Simulation summary

According to r²SCAN-D4//ωB97X-D3(BJ), gaseous MoCl4(OEt)⁻ (triplet, anion of: tetrachloro(ethoxo)molybdenum) (remark: the singlet is spin-contaminated, so the true gap is probably about twice this) has a singlet energy relative to the triplet (without ZPE) of 0.38 eV.
According to r²SCAN-D4//ωB97X-D3(BJ), the gas-phase dissociation InCl(NEt2) → In(NEt2) + Cl (remark: not checked against measurements) has a ΔE_diss(0 K) of 2.64 eV.
At the r²SCAN molecular dynamics level, the recoil ejection of N from the surface of rearranged form of bare β-Si3N4(0001) (kick 50° from the outward normal at a random open azimuth to the N atom, which has 2 N-Si bonds to the surface and is outermost, 1.50 nm² cell at 0 K) (remark: not checked against measurements) shows a critical recoil energy of 10.4 eV and a ratio of the threshold recoil energy Tth to the fixed-atom removal energy E_rem of 1.39.
At the r²SCAN+rVV10 level, one Al atom on free-standing monolayer 1H-MoSe2 with a vacancy of one Mo and all its six Se neighbours (where it lands) shows an electrons lost by Al according to Bader charge analysis of 0.34 e, a local magnetic moment on the Al atom from Hirshfeld partitioning of 0.04 μ_B, a net spin magnetization of 1 μ_B and a minimum Al–Mo separation of 3.02 Å.
At the r²SCAN level, a defect pair of B on the Si site and Mg on the Si site in alpha-quartz silicon dioxide (charge 0, C1 symmetry, local vibrational mode: the 4th highest of 4, in a phonon gap) (remark: may lie within the host's longitudinal optical band) shows a mode kinetic energy fraction on the top contributor of 3 nearby Si atoms of 0.28, a kinetic energy distribution (KED) fraction for the more strongly contributing of 2 O atoms located 1.36 Å from the defect B of 0.22, a mode kinetic energy fraction on the defect B of 0.15, a fraction of the mode's kinetic energy on a nearby Si atom (2nd largest contribution among 3 such atoms) of 0.10, a fractional contribution to the mode's kinetic energy from the smaller contributor of 2 oxygen atoms 1.36 Å from the defect's boron of 0.08 and a modal KE fraction (nearby Si, 3rd highest value of 3) of 0.04.
At the r²SCAN+rVV10 level, a free-standing (111) film of 5 cation layers cut from polar orthorhombic (Pca21) HfO2 (polar axis c, at +3% biaxial strain, with 1 × (OH⁻ added on the positive face and H⁺ added on the negative face) per 48 Å² cell) (remark: not checked against measurements) shows an average cation Bader charge in cation layer 1 (counted from the positive polar surface) of 2.63 e, an average cation Bader charge in cation layer 2 (counted from the positive polar surface) of 2.67 e, an average cation Bader charge in cation layer 3 (counted from the positive polar surface) of 2.67 e, an average cation Bader charge in cation layer 4 (counted from the positive polar surface) of 2.67 e and an average cation Bader charge in cation layer 5 (counted from the positive polar surface) of 2.64 e.
At the PBEsol level, Hf2Hg (I4/mmm) (r2SCAN structure) (remark: the lattice has imaginary phonons at 295 K in one or more functionals) shows a product of bulk resistivity and electron mean free path for current along a, with constant mean free path of 11.7 ×10⁻¹⁶ Ω m², a product of bulk resistivity and electron mean free path for current along c, with constant mean free path of 18.1 ×10⁻¹⁶ Ω m² and a ρ0λ from the directionally averaged conductivity in the constant-mean-free-path approximation of 13.2 ×10⁻¹⁶ Ω m².
At the HSE06 on r²SCAN+rVV10 geometries level, polar orthorhombic (Pca21) HfO2 with Ti on 6.25% of the cation sites (clamped to the polar phase's (001) plane at -1% biaxial strain, in its own lowest orientation, one quasi-random Hf30Ti2O64 cell) (remark: not checked against measurements) shows an energy above the polar Pca2_1 film of 0.0 meV per formula unit.
According to r²SCAN, a Ga atom (bonded to 5 O at 1.87 to 2.16 Å) in amorphous In-Ga-Zn oxide (In:Ga:Zn = 3:1:1) (defect-free, quenched sample 4) (remark: such values missed their lab check; a learned potential made the glass) has a NQCC C_Q for Ga-71 of -13.8 MHz and a quadrupolar asymmetry parameter ηQ of 0.86.
At the r²SCAN level, Hf segregant at the N-terminated Cu(111)/TiN(111) coincidence interface (one solute atom per 0.66 nm², matched at 4:3 surface cells, rotated by 30°, TiN strained by -2.4% and -2.4%) (remark: not checked against measurements; an idealized interface, with no sites tried inside the TiN; the two sides sheared, so it depends on the coverage) shows a ΔE_seg for the most stable segregation site, bulk Cu substitutional reference (negative = attractive) of -2.66 eV.
At the r²SCAN+rVV10 level, the etch step (*Si)SiF3 → *SiF + SiF2(g) (SiF2 leaving; once the site has reacted with 2 F2) on Si(100)-(2×1), with one F on each dimer atom (1.18 nm² cell) (remark: this method missed its lab check on desorption) shows a reaction energy including product desorption of 2.53 eV and a product desorption energy of 0.38 eV.
According to HSE06 on r²SCAN geometries, an O atom (bonded to 2 Ga and 1 Zn; 3.78 Å from the defect) at an O vacancy holding one H (charge -1; as H on metal; the missing O was bonded to 3 Ga; nearest metals Ga at 1.4 Å, Ga at 1.6 Å, Ga at 2.2 Å, Ga at 3.4 Å and Zn at 3.4 Å) in amorphous gallium-zinc oxide (2:1 Ga:Zn) (remark: such values missed their lab check; a learned potential made the glass; metals trap two of the electrons, and in HSE06 such forms are almost never as stable as charge +1) has a NQCC C_Q for ¹⁷O of 5.27 MHz.